crystal & space group & case & theory & theoretical band-gap energy [eV] \\
\hline
CaYPS & P4/mmm, tetragonal & lattice parameters set to CaYAsS values & WC & 0.00 \\